First-principles data

The initial uptake of (2,4-dimethylpentadienyl)(ethylcyclopentadienyl)ruthenium after the inhibitor butanal (100 Pa; a layer with a one-molecule gap in each cell wherever it stays) on bare TiN(100) compared with a-Si$_3$N$_4$ terminated by 4.3 NH$_2$ and 4.3 NH groups per nm² (under 10 Pa of precursor) was studied in transition-state theory on rev-vdW-DF2//r2SCAN+rVV10 (no better than guessing on published processes) (remark: this method missed its lab check on sticking probabilities; first steps on ideal surfaces, not a film's selectivity; one patch of a glass that a learned potential made; the slab has a lower form; this approach missed its lab check on selectivity; uptake on Si3N4 may be too low; uptake on TiN(100) may be too low), where its log10 of the uptake rate on TiN(100) over that on Si3N4 (250 °C) equals -35.0 and its log10 of the uptake rate on TiN(100) over that on Si3N4 (350 °C) equals -30.4.